crystal	space group	functional	remark	magnetic moment per atom [Bohr magnetons per atom]
monoclinic CaLaHgAuO4	P2/m	r2SCAN meta-GGA	-	0.00
Zn2SCl2	I-4m2	r2SCAN meta-GGA	-	0.00
wurtzite-stannite Cu2ZnGeS4	Pmn2_1	r2SCAN meta-GGA	-	0.00
tetragonal Li2Ag4Ca3Mg3F18	P4/mmm	r2SCAN+rVV10	-	0.00
Cu2S3	P-3m1	r2SCAN meta-GGA	-	0.00
orthorhombic Nd2Ni2In	Cmmm	r2SCAN meta-GGA	4f moments left out	0.00
rhombohedral Sc2Mo3O12	R-3c	r2SCAN meta-GGA	-	0.00
MgZnAl2GeTe3	Pc	HSE06 hybrid DFT	-	0.00
tetragonal SrAg2GeS4	I-42m	HSE06+D3	-	0.00
rhombohedral Ba9W7O27	R-3m	r2SCAN meta-GGA	the magnetic order is undecided	0.03
triclinic AgAlGeS4	P1	HSE06 hybrid DFT	-	0.00
monoclinic RbTh2(AsO4)3	C2/c	DFT (PBEsol)	-	0.00
tetragonal FeIr2Ga2Al	P4/nmm	r2SCAN meta-GGA	the magnetic order is undecided	0.44
Sn2TaF9	P-3m1	r2SCAN+rVV10	-	0.00
monoclinic ordered W0.5Mo0.5Te2	Pm	vdW-DF-cx	-	0.00
cubic MgS2O7	Pa-3	r2SCAN meta-GGA	-	0.00
monoclinic PtTa16Mo7O48	Cm	r2SCAN+U	the magnetic order is undecided	0.11
MgZnO2	P4/mmm	r2SCAN meta-GGA	-	0.00
orthorhombic LuB	Cmcm	r2SCAN meta-GGA	-	0.00
orthorhombic Nb2WO8	Pmmn	r2SCAN+rVV10	-	0.00
CrVO4-type InVO4	-	r2SCAN+rVV10	-	0.00
In7AsP6	Cmc21	r2SCAN+rVV10	-	0.00
orthorhombic La3Ni	Pnma	r2SCAN meta-GGA	the magnetic order is undecided	0.09
hexagonal Na2TaW5N8	P6_3/mmc	r2SCAN meta-GGA	-	0.00
triclinic Li3As4O12	P-1	r2SCAN+rVV10	-	0.00
rhombohedral CuBe3AlO5	R-3m	r2SCAN+U	-	0.00
monoclinic PdAlF5	C2/c	r2SCAN meta-GGA	-	0.00
orthorhombic ZnIn2SnN4	Pmn2_1	HSE06 hybrid DFT	-	0.00
hexagonal KMgBi	P6_3/mmc	r2SCAN meta-GGA	-	0.00
Lu3Ga5O12	Ia-3d	HSE06 hybrid DFT	-	0.00
tetragonal YAlAs2	I-42d	HSE06+D3	-	0.00
orthorhombic CsCuHfTeS2	Cmcm	r2SCAN+rVV10	-	0.00